wurtzite boron arsenide (P6_3mc), (11-20) face, BAs-terminated, with BAs beneath, from the bulk band edges by HSE06 → ionization potential (IP) 4.91 eV
AuV2S4 (Imm2), (010) face, terminated by 2 S, with 2 V beneath, from the bulk band edges by HSE06 → ionization potential (IP) 6.71 eV